Calculated properties

HSE06 predicts that Co on the Li site in rhombohedral LiScHf2O6 [R3, No. 146] (1 out of 4) has a calculated E_LUMO − E_HOMO of 2.611 eV, a M_tot per cell of 2 μB and a maximum site-projected spin moment of 1.975 μB.
optB86b-vdW gives a thin (001)-oriented layer of TiTaSn (about 7 Å thick, with antimony in place of the outermost tin) a work function φ of 3.65 eV.
HSE06 gives monoclinic Li2CaI4 [C2/m, No. 12] (remark: doubtful) an electron effective mass of 0.74 m_e.
r2SCAN gives the (100) tetragonal PtNi2Ga surface [I-4m2, No. 119] (5.6 Å thick film) a work function φ of 4.93 eV.
r2SCAN gives Si on the Ga site (next to 4 As) in orthorhombic In2GaAs2Sb [Pmm2, No. 25] (1 out of 4) (remark: doubtful) a substitution energy of 1.38 eV.
PBEsol predicts that trigonal La6RhCo2 [P-31m, No. 162] has a mean atomic volume of 29.9 Å^3/atom.
r²SCAN+rVV10 gives S substituting for N (6-fold site) in Ba2VN3 [Cmcm] (1 in 18) (remark: doubtful: the moment doesn't fit the electron count, so bands are partly filled on this k-mesh) a M_tot per cell of 0.833 μB and a maximum site-projected spin moment of 0.195 μB.
r²SCAN+D3(BJ)-ATM gives a neutral Pt vacancy defect (site 2 of 4) in trigonal HfPt4Se9Te [P3m1, No. 156] (45-site supercell) a mean density of states in a window of roughly ±0.4 eV centred on E_F of 0.276 states/eV per atom.
r²SCAN+D3(BJ) gives the (100) monoclinic Pd8InAl2 surface [C2/m, No. 12] (12.9 Å thick film) a work function φ of 4.44 eV.
HSE06 gives orthorhombic PbAl2O4 [Ama2, No. 40] a calculated band-gap energy of 5.32 eV.
r2SCAN predicts that a neutral Pd vacancy defect (next to 10 Pd and 2 Pt) in trigonal Pt2Pd7 [P-31m, No. 162] (27-atom cell, Pd-rich growth conditions) has an energy of formation of 1.19 eV.
r2SCAN gives monoclinic Al3GaBP5 [Cm, No. 8] a bulk modulus B of 98 GPa.